First-principles data

When CsFePO4·6H2O (space group Imm2) is calculated with r²SCAN+U, the net moment is 0.2 μB per atom.
We ran r²SCAN+rVV10 on orthorhombic ThAgLiSe<sub>3</sub> (space group Cmcm) and found that its calculated band gap is 2.1 eV.
When LaYPSe (space group R3m) is calculated with r²SCAN+rVV10, the bulk modulus is 82 GPa.
When triclinic Ce<sub>2</sub>Te<sub>4</sub>O<sub>11</sub>Cl<sub>2</sub> (space group P-1) is calculated with r2SCAN meta-GGA, the mean Bader basin volume (Ce) is 15.7 Å³, the mean Bader basin volume (Te) is 20.5 Å³, the mean Bader basin volume (Cl) is 33.0 Å³ and the mean Bader basin volume (O) is 16.6 Å³.
We ran r²SCAN+rVV10 on Y2SnTe (space group I41/amd) and found that its electrons per atom (filled shells, Y 4d) is 2.0, its band centre from the Fermi level (filled shells, Y 4d) is -2.39 eV, its electrons per atom (filled shells, Sn 5s) is 1.4, its band centre from the Fermi level (filled shells, Sn 5s) is -7.04 eV, its electrons per atom (filled shells, Sn 5p) is 3.3 and its band centre from the Fermi level (filled shells, Sn 5p) is -1.38 eV.
When trigonal RuFe<sub>8</sub>Mo<sub>3</sub> (space group P3m1) is calculated with r2SCAN meta-GGA, the states at the Fermi level per eV per atom of its element (Mo 4d) is 1.06, the states at the Fermi level per eV per atom of its element (Fe 3d) is 0.80 and the states at the Fermi level per eV per atom of its element (Ru 4d) is 1.27.
When Nb2IrGa3 (space group P63/mmc) is calculated with r2SCAN meta-GGA, the electrons per atom (filled shells, Nb 4d) is 4.3, the band centre from the Fermi level (filled shells, Nb 4d) is -2.05 eV, the electrons per atom (filled shells, Ir 5d) is 8.0, the band centre from the Fermi level (filled shells, Ir 5d) is -3.32 eV, the electrons per atom (filled shells, Ga 4s) is 0.9 and the band centre from the Fermi level (filled shells, Ga 4s) is -7.84 eV.
When rhombohedral Al<sub>4</sub>Ag<sub>3</sub> (space group R-3m) is calculated with r2SCAN meta-GGA, the energy of formation is 0.0 eV per atom.
We ran r2SCAN meta-GGA on tetragonal InIrRhTi (space group I-4m2) and found that its colour CIELAB (L*) is 77, its colour CIELAB (a*) is 2, its colour CIELAB (b*) is -3 and its colour CIELAB (C*) is 4.
When cubic RuFeMnGe (space group F-43m) is calculated with r2SCAN meta-GGA, the absorption of a small sphere in water (400 to 700 nm) is 10 μm²/μm³ and the absorption of a small sphere in water (700 to 1350 nm) is 5.1 μm²/μm³.
When monoclinic Cu(C<sub>4</sub>H<sub>4</sub>N<sub>2</sub>)(SCN) (space group P2<sub>1</sub>) is calculated with r²SCAN+rVV10, the mean electron mass is 13.00 electron masses.
When Cs6MoP4 (space group P63mc) is calculated with HSE06 hybrid DFT, the calculated band gap is 1.0 eV.
When tetragonal GaZn<sub>3</sub> (space group I4/mmm) is calculated with r2SCAN meta-GGA, the absorption of a small sphere in water (400 to 700 nm) is 5.6 μm²/μm³ and the absorption of a small sphere in water (700 to 1350 nm) is 0.47 μm²/μm³.
We ran r2SCAN meta-GGA on TiMnCo2Ir2Ga2 (space group P-4m2) and found that its permittivity at 633 nm (ε1) is 17 and its permittivity at 633 nm (ε2) is 21.
When rhombohedral Co<sub>2</sub>PbCsBr<sub>8</sub> (space group R-3) is calculated with r²SCAN+U+rVV10, the band centre from the Fermi level (filled shells, Co 3d) is -3.41 eV, the electrons per atom (filled shells, Br 4p) is 5.5 and the band centre from the Fermi level (filled shells, Br 4p) is -1.75 eV.
We ran r2SCAN meta-GGA on orthorhombic Sn<sub>3</sub>WNb<sub>12</sub> (space group Pmmm) and found that its interband ε2 (0.5 eV) is 124, its interband ε2 (0.75 eV) is 75, its interband ε2 (1 eV) is 55, its interband ε2 (1.25 eV) is 48, its interband ε2 (1.5 eV) is 39 and its interband ε2 (2 eV) is 27.